amorphous SiO2 with 4.1×10¹⁴ OH/cm², tetrakis(ethylmethylamido)hafnium adsorbed on a full inhibitor layer of butylphosphonic acid (bound by BuPO3H2 + OH* → PC4H10O3* + H2O; 3.4 per nm²), less one molecule per cell,, 1.45 nm² periodic slab model / r2SCAN+rVV10 (remark: not checked against measurements; one patch of a glass that a learned potential made; the slab has a lower form) / E_ads of the molecule (negative = bound) -1.62 eV